Calculated properties

| crystal | space group | case | functional | formation enthalpy [eV/atom] |
|---|---|---|---|---|
| CoCsFeO4 | I-4, tetragonal | - | r2SCAN meta-GGA | -1.52 |
| AlNaO6Pt2 | Cmcm, orthorhombic | - | r2SCAN+rVV10 | -1.52 |
| F3NaNi | R3, rhombohedral | - | r2SCAN meta-GGA | -2.56 |
| As2K4Zn | R-3m, rhombohedral | - | r2SCAN meta-GGA | -0.59 |
| ClF3Tc | P-4n2, tetragonal | - | r2SCAN meta-GGA | -2.00 |
| HfO3Sn | Pnma, orthorhombic | - | r2SCAN meta-GGA | -2.65 |
| F8MnTh | Amm2, orthorhombic | - | r2SCAN meta-GGA | -3.47 |
| Sb3SiZr5 | P63/mcm, hexagonal | - | r2SCAN meta-GGA | -0.90 |
| Fe3Ni9P7V2 | P-6, hexagonal | - | r2SCAN meta-GGA | -0.54 |
| IrNi3Th4 | Pm, monoclinic | spin-restricted | r2SCAN meta-GGA | -0.56 |
| NbTiV | Fmm2, orthorhombic | - | r2SCAN meta-GGA | 0.06 |
| CoMnN2 | P-4m2 | - | r2SCAN meta-GGA | -0.24 |
| PbTi3 | P63/mmc, hexagonal | - | r2SCAN meta-GGA | -0.14 |
| La2O10Sr7 | R-3m, rhombohedral | - | r2SCAN meta-GGA | -3.14 |
| As3Ba3Ca | R3c, rhombohedral | spin-restricted | HSEsol | -1.18 |
| CCl2Nb2 MXene | P-3m1, trigonal | - | r2SCAN+rVV10 | -1.25 |
| Lu2Pt2Y | P3m1, trigonal | - | r2SCAN meta-GGA | -1.16 |
| AgCl2Cs | Cmcm, orthorhombic | - | r2SCAN meta-GGA | -1.47 |
| Pt3S3SeTl2 | Pm, monoclinic | - | r2SCAN+rVV10 | -0.46 |
| ordered GeTe0.5S0.5 | Pc, monoclinic | - | GGA-PBE | -0.13 |
| F6IrRb2 | P-3m1, trigonal | - | r2SCAN meta-GGA | -2.44 |
| MnNaNiO4 | P21/m, monoclinic | - | r2SCAN+U | -1.62 |
| CuFeNa2O4 | I-4, tetragonal | - | r2SCAN+U | -1.40 |
| B2BeO7Y2 | P-421m, tetragonal | - | HSE06 hybrid DFT | -3.18 |